DFT results

Crystal  Case  Theory  Remark  Calculated mean energy of the Sn p level in the gap (above the valence band edge) [eV]  Calculated bottom of the Sn p level in the gap (above the valence band edge) [eV]  Calculated top of the Sn p level in the gap (above the valence band edge) [eV]  Occupancy of the Sn p level in the band gap [%]  Share on Sn of the Sn p level in the gap [%]
hexagonal SiC (4H, P6₃mc) containing 7.6×10²⁰ Sn atoms/cm³ in place of 1.56% of the C atoms  periodically repeated neutral dopants, h site coordinated by 4 Si, r2SCAN lattice constants of the pristine host, site symmetry 3m, no SOC  LAK on r2SCAN geometries  not checked against measurements; another form is close in energy, and other methods may prefer it  0.86  0.65  1.16  100  34
4H-SiC (P63mc) with Sn on 2.78% of the C sites (1.3×10²¹ cm⁻³)  periodic array of neutral dopants, site beside 4 Si (hexagonal), at the undoped r2SCAN lattice, site symmetry 3m, no spin-orbit coupling  LAK on r2SCAN geometries  not checked against measurements; another form is close in energy, and other methods may prefer it; the valence band edge is ill-defined  0.77  0.19  1.42  100  35